TlYbF3 in Pm-3m by HSE06 => lowest photon energy hν with α ≥ 10 μm⁻¹ 5.825 eV, R at 589 nm 6.976 %, n(589 nm) 1.718, extinction coefficient κ (λ = 589 nm) 0.000, n(193 nm) 2.251, extinction coefficient κ (λ = 193 nm) 0.366
As4GeS8 in F-43m, cubic, at 4.5 GPa by r²SCAN => lowest photon energy hν with α ≥ 10 μm⁻¹ 1.869 eV, R at 589 nm 40.02 %, n(589 nm) 4.227, extinction coefficient κ (λ = 589 nm) 0.930, n(193 nm) 1.701, extinction coefficient κ (λ = 193 nm) 2.186
Na2CdSiSe4 in I-42m, tetragonal by LAK => lowest photon energy hν with α ≥ 10 μm⁻¹ 3.138 eV, R at 589 nm 17.14 %, n(589 nm) 2.413, extinction coefficient κ (λ = 589 nm) 0.008, n(193 nm) 2.313, extinction coefficient κ (λ = 193 nm) 1.211
HfO3 in Cmcm, orthorhombic by DD-RSH-CAM => lowest photon energy hν with α ≥ 10 μm⁻¹ 10.16 eV, R at 589 nm 7.940 %, n(589 nm) 1.785, extinction coefficient κ (λ = 589 nm) 0.000, n(193 nm) 1.918, extinction coefficient κ (λ = 193 nm) 0.000